Crystal  Case  Method  Remark  Infrared intensity (per cell, field normal to the surface) [km/mol]
Q³ α-cristobalite SiO₂(101) surface (4.9 SiOH nm⁻²)  band of the O-H stretch of hydrogen-bonded OH bonded to Si (the lower in wavenumber of 2 such; one mode per cell) at the reacting site after the step Hf-O-H* + InMe3 → Hf-O-InMe2* + CH4 (earlier: HfCl4 binds at O-H and loses Cl as HCl, then H2O replaces the grafted group's Cl with OH, releasing HCl (three times)), 1.6 nm² supercell  rev-vdW-DF2  not checked against measurements; the product may have lower forms  410